Task: estimate the r2SCAN result for the (201) surface of Ca2Pt in Pnma.
Answer: surface energy γ 0.7 J/m2

Task: estimate the r2SCAN result for the (110) surface of Sc2AsP in No. 129.
Answer: surface energy γ 0.8 J/m2

Q: What does r2SCAN give for the (221) surface of NiZn3 in No. 221 (ISPIN = 1)?
A: The surface energy γ is 1.3 J/m2.

Task: estimate the r2SCAN result for the (111) surface of ZrGaAl2 in No. 123.
Answer: surface energy γ 0.9 J/m2

Task: estimate the r2SCAN result for the (11-21) surface of Pt5Al6O12 in P-62m.
Answer: surface energy γ 1.5 J/m2

Q: What does r2SCAN give for the (001) surface of Y3ScAl4O12 in No. 6?
A: The surface energy γ is 1.8 J/m2.

Q: What does r2SCAN give for the (011) surface of ScNi3 in Pmc21?
A: The surface energy γ is 2.1 J/m2.

Task: estimate the r2SCAN result for the (10-13) surface of Ti2BN in No. 194.
Answer: surface energy γ 2.7 J/m2